Simulation summary

Calculations on the (010) surface of FeCoNi (Imm2) (3.5 Å film) with LDA yield a γ$_{surf}$ of 3.07 J m⁻².

With PBE+D3(BJ), we obtain for a (100) slab of AgInSe$_2$ (silver indium selenide) (P4/nmm, #129) (5.9 Å film) a WF of 4.71 eV.